Rb2H2Te (space group C2/c) | DFT (r2SCAN) | lattice constant a 10.61 Å | lattice constant b 6.006 Å | lattice constant c 10.46 Å | density 3.201 g/cm³ | mean distance to the nearest neighbour 2.426 Å | β of the conventional cell 110.7 °
MgSbSe2I (space group C2/m, no. 12), uniaxial [100] strain of +0.8% | DFT (r2SCAN) | lattice constant a 13.65 Å | lattice constant b 4.051 Å | lattice constant c 10.34 Å | density 5.010 g/cm³ | mean distance to the nearest neighbour 2.701 Å | shortest distance from I to its first shell of neighbours 2.846 Å
CuSnBi intermetallic (space group P6_3mc, no. 186) | DFT (r2SCAN) | lattice constant a 4.341 Å | lattice constant c 9.113 Å | density 8.737 g/cm³ | mean distance to the nearest neighbour 2.711 Å | shortest distance from Cu to its first shell of neighbours 2.655 Å | longest distance from Cu to its first shell of neighbours 3.261 Å
MgPb3Se2Te2 (space group R3m, no. 160), +1% equibiaxial strain in (10-10) | DFT (r2SCAN) | lattice constant a 4.352 Å | lattice constant c 43.88 Å | density 7.263 g/cm³ | mean distance to the nearest neighbour 3.022 Å | shortest distance from Se to its first shell of neighbours 2.798 Å | longest distance from Se to its first shell of neighbours 3.214 Å
LaRh2Zn3 intermetallic (space group P6/mmm, no. 191), uniaxial [1-100] strain of +2% | DFT (r2SCAN) | lattice constant a 5.503 Å | lattice constant c 4.075 Å | density 8.525 g/cm³ | mean distance to the nearest neighbour 2.667 Å | shortest distance from Rh to its first shell of neighbours 2.576 Å | longest distance from Rh to its first shell of neighbours 2.577 Å
Al3B2As5 (space group Imm2), -3% biaxial strain in the (100) plane | hybrid DFT (HSE06) | lattice constant a 3.778 Å | lattice constant b 18.13 Å | lattice constant c 5.274 Å | density 4.388 g/cm³ | mean distance to the nearest neighbour 2.176 Å | shortest distance from As to its first shell of neighbours 2.044 Å
ZnCu2GeTe3S (space group Cm, no. 8), uniaxial [010] strain of +1.2% | DFT (r2SCAN) | lattice constant a 8.230 Å | lattice constant b 8.402 Å | lattice constant c 7.055 Å | density 5.662 g/cm³ | mean distance to the nearest neighbour 2.408 Å | shortest distance from S to its first shell of neighbours 2.275 Å
Cu2BeSiS4 (space group I-42m, no. 121) | DFT (r2SCAN) | lattice constant a 5.006 Å | lattice constant c 10.60 Å | density 3.658 g/cm³ | mean distance to the nearest neighbour 2.181 Å